With r2SCAN+rVV10, we obtain for AsMgPSr₂ in Cmc2₁, #36 a ΔEf of -1.26 eV/atom.
Calculations on Pr21Fe8C12Bi7 in Fm-3m with DFT (r2SCAN) yield a ΔEf of -0.59 eV/atom.
Calculations on AuYZn in P6̄2m, #189 with DFT (r2SCAN) yield a ΔEf of -0.74 eV/atom.
Calculations on AlRhIrO6 in P-31c with DFT (r2SCAN) yield a ΔEf of -1.48 eV/atom.
With r2SCAN+U, we obtain for K₂Co₃(SO₄)₃(OH)₂·2H₂O in Cmc2₁, #36 a ΔEf of -1.56 eV/atom.
With r2SCAN+U, we obtain for Cd₂CrF₈Li in Cmmm, #65 a ΔEf of -2.77 eV/atom.
Calculations on BaBi₃Cu in Pmn2₁, #31 with r2SCAN+rVV10 yield a ΔEf of -0.36 eV/atom.
Calculations on C₂₀H₆F₁₀N₂ in P1̄, #2 with r2SCAN+rVV10 yield a ΔEf of -0.45 eV/atom.